| formula | system | functional | formation enthalpy change ΔHf of the defect (q = -1, EF = E_VBM) at -1.5% hydrostatic volumetric strain [meV] | formation enthalpy change ΔHf of the defect (q = -1, EF = E_VBM) at +1.5% hydrostatic volumetric strain [meV] | E_f(ε) − E_f(0) for charge state q = -1 with EF at the VBM, biaxial strain ε = -2% in the (001) plane, most favorable orientation [meV] | E_f(ε) − E_f(0) for charge state q = -1 with EF at the VBM, biaxial strain ε = +2% in the (001) plane, most favorable orientation [meV] | change in defect formation energy at -1% strain under uniaxial stress along [110] for charge state -1, most favorable orientation, Fermi level at the VBM [meV] | change in defect formation energy at +1% strain under uniaxial stress along [110] for charge state -1, most favorable orientation, Fermi level at the VBM [meV] |
|---|---|---|---|---|---|---|---|---|
| zinc-blende gallium arsenide | As–Mg complex (As_Ga–Mg_Ga), most stable configuration of each charge state | HSE06 hybrid DFT | 119 | -118 | 59 | -351 | -45 | -111 |